Computed values

Compound	Symmetry	System	experiment	Functional	Remark	Ionization potential [eV]
ZnHgSeTe	P3m1	(11-20) face, 4.3 Å film	-	r²SCAN+D4	-	5.80
BiSbSe3	R3m	sheet, 1 layer	-	PBE+D3(BJ)	doubtful	5.61
TaScO4	I41md	(110) face, 4.8 Å film	-	PBE	-	7.98
Sn2Ge2Se3S5	-	two-dimensional crystal	-	PBE+D3(BJ)	doubtful	6.39
GeSiO4	Pc	(010) face, 14.3 Å film	-	PBE	-	8.00
GaScN2	P3m1	(11-20) face, 5.0 Å film	-	LDA	-	4.75
trigonal Te	P3121	(0001) face, 6.0 Å film	Te (P3121): ionisation energy 4.9 eV (sum of gap and electron affinity)	r²SCAN+rVV10	-	5.51
Cd5Se2Te3	I-4m2	(100) face, 4.5 Å film	-	PBEsol	-	5.41
In4Ga2Se5S	Cm	sheet, 2 layers	-	PBE+D3(BJ)	doubtful	5.70
AlN	-	(0001) slab, about 15 Å thick	-	PBE	-	5.22
Hg4MgTe5	I-4m2	(100) face, 9.2 Å film	-	r²SCAN+rVV10	-	5.24
ZnTe	-	(110) film, about 9 Å thick	-	revPBE+D3(BJ)	-	5.16
β-Ga2O3	C2/m	(100) face, 17.9 Å film	-	HSE06@PBE	-	8.39
Al5PAs4	Imm2	(100) face, 8.0 Å film	-	r²SCAN	-	5.74
Si5C3Ge2	C2	(100) face, 15.3 Å film	-	HSE06@PBE	-	4.94
Ga2SeS	Pmn21	(100) face, 9.3 Å film	-	PBEsol+D3(BJ)	-	5.23
wurtzite AlP	P63mc	(10-10) face, 6.7 Å film	-	r²SCAN	-	5.99
wurtzite AlAs	P63mc	(10-10) face, 10.3 Å film	AlAs (F-43m): ionisation energy 6 eV	PBE+D3(BJ)	-	5.25
MoSnHfS6	-	two-dimensional crystal	-	r²SCAN	-	5.94
galena (PbS)	Fm-3m	(001) face, 6.0 Å film	PbS (Fm-3m): ionisation energy 5 eV (photoemission threshold)	WC	-	4.54
AlGaN2	-	(11-20) slab, about 8 Å thick, with Y for the outermost Al	-	PBEsol	-	3.75
Nb2O5	-	neutral Nb vacancy (5-fold site) in a sheet, 28-atom cell	-	HSE06	doubtful	9.65
Hg3SeTe2	P3m1	(11-20) face, 4.5 Å film	-	PBEsol	-	5.10
MgSiO3	C2/m	(001) face, 11.0 Å film	-	PBEsol	-	6.13